Calculated properties

Crystal, Case, Theory, C-Sr separation at the saddle point (bond formed in the reaction) [Å], Al-F separation at the saddle point (bond formed in the reaction) [Å], Al-C separation at the saddle point (bond broken in the reaction) [Å], Length of the shortest of 3 scissile F-Sr bonds in the transition-state geometry [Å], Length of the longest of 3 scissile F-Sr bonds in the transition-state geometry [Å], Lower bound on the imaginary frequency of the transition state [cm^-1]
SrF2(111) slab, "ligand transfer F* + AlCl(CH3)2 → CH3* + AlFCl(CH3), which hands CH3 to a top Sr atom (originally bonded to 7 F), 1.29 nm² cell", r2SCAN+rVV10, 3.75, 1.71, 2.75, 4.55, 7.18, 135